Co5Ga4Sb2 (space group No. 12), (010) facet, slab: large
functional: RPBE
remark: relaxed again into space group R-3m, with a volume 11% larger than its try's
ΔE_Cl (RPBE): -0.94 eV